Simulation summary

Calculations on Cs4PbSb4Sn3 (P3m1) (-2.4% (10-10) biaxial strain) with SevenNet-0 (machine-learned potential) yield a volume per atom of 42.2 Å³/atom. Calculations on WC-type TeZr (+1.5% strain along [11-20], no Poisson relaxation) with PBEsol yield a frequency of the lowest Γ-point optical mode (negative values denote imaginary frequencies) of 203.9 1/cm. With PBEsol, we obtain for VWB4 (Immm) a volume per atom of 8.2 Å³/atom. Calculations on ScAgCuGa (F-43m) with HSE06 yield a volume per atom of 16.4 Å³/atom. Calculations on CaCu2GeTe4 (I-42m) (-2.4% (100) biaxial strain) with PBEsol (remark: without LO-TO splitting) yield a maximum zone-center phonon frequency (no LO-TO splitting) of 228 1/cm. Calculations on Sn2PbS2I2 (C2/m) with SCAN+rVV10 yield a calculated bandgap energy of 1.36 eV. Calculations on BGaP2 (R3m) (+3% biaxial strain in (0001), no Poisson relaxation) with optPBE-vdW yield a calculated minimum direct energy gap of 0.924 eV. Calculations on ReS3SeTi (P3m1) with r2SCAN+D3(BJ) yield a volume per atom of 18.8 Å³/atom. With SevenNet-l3i5 (machine-learned potential), we obtain for Al4Rh5W (P4/mmm) a K_0 of 208 GPa. Calculations on As3GaIn4Sb2 (Cm) with r²SCAN yield a volume per atom of 29.8 Å³/atom. With PBEsol, we obtain for HgMg2Te5Zn2 (R3m) (at 0.5 GPa) a volume per atom of 31.0 Å³/atom. With r²SCAN, we obtain for O8P2SnSr (C2/m) (remark: doubtful) a m_h* (harmonic average over directions) of 2.056 m0. With r²SCAN, we obtain for LaO4V (P4/nbm) (at 3 GPa) a static ε_r of 15.4. With PET-OMat-S (machine-learned potential), we obtain for MgIrGa (I4mm) (+2% biaxial strain in the (001) plane) a frequency of the lowest Γ-point optical mode (negative values denote imaginary frequencies) of 147.6 1/cm. Calculations on BiGa2SbSe8 (Cmmm) with r²SCAN yield a calculated bandgap energy of 0.00 eV. With r²SCAN, we obtain for AlCuNiZr (P63mc) a volume per atom of 14.9 Å³/atom.